Computed values

Al on the Si site at the tetragonal MoSi<sub>2</sub>(110)‖bcc Ta(110) coincidence interface, substituting for Si 1.2 Å from the interface plane, one solute atom per 1.06 nm², matched at 3:7 surface cells, rotated by 24.7°, Ta strained by 1.4% and -3.1% | DFT (r2SCAN) (remark: not checked against measurements; an idealized interface, with no sites tried inside the Ta) | solute segregation energy, referenced to a substitutional site in bulk MoSi<sub>2</sub> (negative values favour segregation): 0.41 eV
substitutional Al on the Si sublattice at the (211) twin boundary in C11b MoSi<sub>2</sub>, substituting for Si 1.2 Å from the boundary plane, one solute atom per 0.85 nm² | DFT (r2SCAN) (remark: not checked against measurements) | solute segregation energy, referenced to a substitutional site in bulk MoSi<sub>2</sub> (negative values favour segregation): -0.02 eV
tetragonal MoSi<sub>2</sub>(110) ∥ Ti(0001) coincidence interface with Al on an Si site, substituting on the most open Si site, one solute atom per 0.71 nm², matched at 4:9 surface cells, rotated by 0.1°, Ti strained by 2.8% and 2.5% | DFT (r2SCAN) (remark: not checked against measurements; an idealized interface, with no sites tried inside the Ti; a lower structure may exist) | solute segregation energy, referenced to a substitutional site in bulk MoSi<sub>2</sub> (negative values favour segregation): 0.35 eV
Ti_Mo at the coincidence interface of tetragonal MoSi<sub>2</sub>(110) with 3C-SiC(111) terminated by Si, substituting on the most open Mo site, one solute atom per 0.71 nm², matched at 4:9 surface cells, rotated by 0.1°, SiC strained by -2% and -2.3% | DFT (r2SCAN) (remark: not checked against measurements; an idealized interface, with no sites tried inside the SiC) | solute segregation energy, referenced to a substitutional site in bulk MoSi<sub>2</sub> (negative values favour segregation): -0.91 eV
Mn at a Mo site of the coincidence interface joining the (110) face of tetragonal MoSi<sub>2</sub> to the (0001) face of β-Si<sub>3</sub>N<sub>4</sub>, one solute atom per 0.53 nm², matched at 3:1 surface cells, rotated by 29.9°, Si3N4 strained by 3.1% and 2.8% | RPBE (remark: not checked against measurements; an idealized interface, with no sites tried inside the Si3N4) | energy of the solute at its most stable segregation site minus that on a substitutional site in bulk MoSi<sub>2</sub>: -1.70 eV
C substituting for Si at the coincidence interface of tetragonal MoSi2(110) with N-terminated TiN(111), one solute atom per 0.71 nm², matched at 4:9 surface cells, rotated by 0.1°, TiN strained by 0.9% and 0.6% | RPBE (remark: not checked against measurements; an idealized interface, with no sites tried inside the TiN) | energy of the solute at its most stable segregation site minus that on a substitutional site in bulk MoSi<sub>2</sub>: -2.06 eV